Task: estimate the r²SCAN result for a Ti atom occupying an In lattice site in In$_4$PAs$_2$Sb [I$\bar{4}$2m] (1 of 16 replaced).
Answer: calculated largest energy gap near the Fermi level 0.217 eV and calculated E$_{LUMO}$ − E$_{HOMO}$ 0.000 eV

Task: estimate the HSE06 result for a neutral Al-on-N antisite defect (site 1 of 3) in GaAlBN$_3$ [Cc] (periodic cell with 36 atoms).
Answer: calculated largest energy gap near the Fermi level 1.714 eV and calculated E$_{LUMO}$ − E$_{HOMO}$ 1.312 eV